Calculated properties

Task: estimate the rev-vdW-DF2 result for OCFO(ads) → CFO(ads) + O(ads) on the Ir(100) surface.
Answer: TS O···C distance (bond cleavage) 1.77 Å, ν‡ (magnitude of the imaginary frequency, fixed slab) 373 cm^-1, net charge on the adsorbate at the saddle point (Bader partitioning) -1.02 e and zero-point vibrational energy correction to the forward reaction barrier -0.08 eV